Compound & Case & Functional & Remark & Result \\
\hline
indium zinc oxide (amorphous, 1 In per 1 Zn) & O atom (neighbours Zn at 1.90 Å (which has 4 O), Zn at 1.98 Å (4 O), Zn at 2.00 Å (4 O), In at 2.13 Å (5 O)), melt-quench model no. 7, without defects & HSE06 ΔSCF on r2SCAN geometries & not checked against measurements; a learned potential made the glass & O 1s core-level binding energy shift relative to the O average in the defect-free film 0.03 eV \\
the reaction Al(C2H5)3Cl* + ZrCp2Cl* → Zr(C2H5)Cp2Cl* + Al(C2H5)2Cl* on Al-terminated D023-ZrAl3(110) & - & optB88-vdW//rev-vdW-DF2 & this method puts whole depositions too far uphill & ΔrE for separately adsorbed species 0.17 eV \\
amorphous SiO2/amorphous InGaZnO4 heterostructure & O vacancy with added H (charge +1; 1.3 Å into the amorphous SiO2 from the interface; nearest its centre are H at 0.0 Å, O at 1.0 Å and O at 1.5 Å) in a stack & PBEsol on HSE06 geometries & atoms' shifts narrowly missed their lab check; one small model of the interface; includes a wider rearrangement of the stack; atoms move off their sites; the passivant doesn't stay bonded at the defect; a lower structure may be missing & change in initial-state O 1s binding energy caused by the defect at one atom 1.0 Å from its centre 0.79 eV; change in initial-state O 1s binding energy caused by the defect at one atom 1.5 Å from its centre 0.05 eV; change in initial-state Si 2p binding energy caused by the defect at one atom 2.3 Å from its centre 0.26 eV; change in initial-state O 1s binding energy caused by the defect at one atom 2.6 Å from its centre -0.36 eV; change in initial-state Si 2p binding energy caused by the defect at one atom 2.9 Å from its centre -0.44 eV; defect-induced chemical shift of the indium 3d binding energy (initial state, one atom, 3rd highest value among 3 environments at 2.9 Å from the defect centre) 0.10 eV \\
rearranged form of fluorinated hexagonal La2O3(0001), with F, after adsorbing 6.7 HF per nm² & reaction HF(g) → HF(surface, split or whole), 1.20 nm² cell & r2SCAN+rVV10 & not checked against measurements; a rebuilt layer, which a real surface needn't reach & mean reaction energy between zero coverage and this coverage -1.75 eV; mean energy change of the reaction on going from 5.0 nm⁻² to this coverage -1.66 eV \\
surface reaction SiHCl3_ad → SiCl3_ad + H_ad on Si-terminated WSi2(112) (tetragonal phase) in the presence of 12.9 coadsorbed O per nm² & A = 1.24 nm² & rev-vdW-DF2 & this method missed its lab check on clean surfaces' barriers; the surface itself rearranges; may include a further rebuilding of the surface & activation energy (Ea) relative to the adsorbed reactant state 1.21 eV; Ea,rev (from separately adsorbed products) 1.56 eV; Ea,app (from the gas-phase reactant) 0.71 eV; coverage-induced shift of the transition-state energy from its clean-surface value, both relative to the gas phase 0.65 eV \\
amorphous In-Ga-Zn oxide (In:Ga:Zn = 1:4:1) & Ga atom (neighbours O at 1.89, 1.93, 1.95, 2.01 and 2.28 Å; H at 1.77 Å; nearest metal Ga at 2.97 Å; 1.77 Å from the defect) at interstitial H (charge -1; as H on metal; nearest metals Ga at 1.8 Å, In at 1.9 Å, Ga at 2.2 Å, Ga at 3.2 Å and Ga at 3.3 Å) & HSE06 ΔSCF on r2SCAN geometries & not checked against measurements; a learned potential made the glass; usually not the lowest form at this charge; includes a lasting rearrangement of the glass; without the cell's charged background, about 0.2 eV higher per unit of positive charge & Ga 2p core-level binding energy shift relative to the Ga average in the defect-free film -0.34 eV \\
gaseous B(tBu)Cl2 & name: (tert-butyl)dichloroborane & binary-encounter-Bethe (BEB) theory on G0W0 levels//ωB97X-D3(BJ) & not checked against measurements & electron ionization (EI) cross-section peak energy 72 eV \\
TaN(100) (cubic, clean, distorted) & I atom (in I2Si; bonded to Si, and to Ta of the surface; one of 2 alike) of reacted SiI4 (split into I2Si (on Ta) and 2 × I (on Ta)), θ = 0.65 nm⁻² & PBEsol ΔSCF on r2SCAN+rVV10 geometries & not checked against measurements; the thin slab distorts; the surface is metastable, as it has a lower form; the slab is probably too thin, so it may be 0.4 eV off; other products may be lower & ΔBE(I 3d5/2) vs. I bonded to Si in SiI4(g) (adsorbate-free surface work function Φ added) -3.31 eV \\
OZn & (Vac_O–Ga_Zn) defect complex, total magnetization (μB): 0 for q = +3, 1 for q = +2, metastable minimum for q = +2 & HISS & one charge is never the lowest (negative U); the pair isn't bound at some charges; such values missed their lab check & vertical photoionization energy for electron emission from charge state +2 2.33 eV; vertical emission energy for radiative hole capture at charge state +2 1.13 eV \\
rutile SnO2(110) hydroxylated to 4.7 terminal OH and 4.7 bridging OH per nm² & O atom (in C2H5O; bonded to C, and to Sn of the surface; accepting 2 H bonds from O) of the adsorbed product of the step OH* + EtOH → OEt* + H2O, θ = 0.78 nm⁻² & HSE06 ΔSCF on r2SCAN+rVV10 geometries & its lab check passed, but had no case like this; the product may have lower forms & binding energy Eb of the oxygen 1s level with respect to the vacuum level of the surface without adsorbates (calibrated to one measured line) 536.20 eV; ΔEB(O 1s) relative to the substrate line 0.16 eV \\
first intermediate of the wet-etch step in which aqueous HF breaks the Si-N bond of the silicon nitride cluster SiF3-NHSiF3 & 3 further explicit waters, etchant at 1 mol/L, associative path; at this point: adduct & ωB97M-V/SMD//B3LYP-D4 & - & Si-N Wiberg bond order (bond to the leaving group) 0.71; intrinsic atomic orbital (IAO) charge on the Si center 2.02 e; charge of the departing N atom in the intrinsic atomic orbital basis -1.23 e \\
bare Rh(111) & adsorbed product of the step WF5* → WF4* + F* (earlier: WF6 dissociates at its bond to F), coverage 1.01 per nm² & r2SCAN on r2SCAN+rVV10 geometries & the product may have lower forms & work function (WF) of the surface with the adsorbed species 5.75 eV \\
interstitial Y atom in amorphous hydrogenated silicon carbonitride, a-SiCN:H, containing 21 at.% H & total charge +1, EF halfway between the band edges, sample mean over cells with the metal at each cell's lowest-energy site & DD-PBE0 on r2SCAN geometries & not checked against measurements; the glass is a bond-switching model; the guest binds to a flaw of the glass in some cells; the glass settled further in some cells & solution energy relative to an isolated Y atom -6.09 eV \\
AlN & Zr_Al center, charge 0, spin 1/2, about Cs symmetry, nucleus: Al with 4 N at 1.87 to 1.92 Å, 3.01 Å from the atom with the most spin & DD-PBE0 on HSE06 geometries & the isotropic part lacks core polarization & ²⁷Al isotropic hyperfine coupling constant 28.2 MHz; axial part b of the aluminum-27 hyperfine interaction (A∥ = A_iso + 2b) 0.47 MHz \\
2H-MoSe2 & Pd_Mo center, chemical potentials referenced to the elemental phases & rev-vdW-DF2 with HSE06 band edges & not checked against measurements & formation energy with the Fermi level at midgap 3.83 eV; most stable charge state with the Fermi level at midgap 0.00 e \\
gaseous La(vinyl)Cl2 & name: dichloro(vinyl)lanthanum & binary-encounter-Bethe (BEB) theory on G0W0 levels//ωB97X-D3(BJ) & not checked against measurements & total electron impact ionisation cross-section at 70 eV 18.0 Å²; total electron impact ionisation cross-section at 100 eV 17.1 Å²; total electron impact ionisation cross-section at 200 eV 13.1 Å²; total electron impact ionisation cross-section at 500 eV 7.47 Å²; total electron impact ionisation cross-section at 1000 eV 4.47 Å² \\